Simulation summary

1. amorphous SiO2 surface bearing 4.1 OH groups per nm², bis(acetylacetonato)dicarbonylruthenium adsorbed on a full inhibitor layer of bis(dimethylamino)dimethylsilane (bound by SiMe2(NMe2)2 + H* → SiC4H12N* + C2H7N; 2.1 per nm²), 1.45 nm² supercell, gas pressure 10 Pa: transition-state theory on HSE06-D3(BJ)//r²SCAN+rVV10 (remark: not checked against measurements; one patch of a glass that a learned potential made; the slab has a lower form; with estimated vibrations) log10(θ) at adsorption-desorption equilibrium for the intact molecule, 250 °C, reactions ignored -7.6
2. a-Si3N4 with 4.3 NH2/nm² and 4.3 NH/nm², AlCl3 adsorbed, 1.16 nm² supercell, gas pressure 10 Pa: transition-state theory on optB88-vdW//r²SCAN+rVV10 (remark: not checked against measurements; one patch of a glass that a learned potential made; the slab has a lower form) log10(θ) at adsorption-desorption equilibrium for the intact molecule, 250 °C, reactions ignored 0.0